DFT results

TiN (Immm); DFT (PBEsol); calculated bandgap 0.00 eV [expt.: TiN (phase not stated): band gap 0 eV (metallic, no gap)]
Ba2ZrTiO6 (P4mm, no. 99), neutral titanium vacancy (VTi), 40-atom cell; DFT-LDA; average outward relaxation of the first-neighbor shell around the defect 0.144 Å; greatest distance moved by any host atom 0.292 Å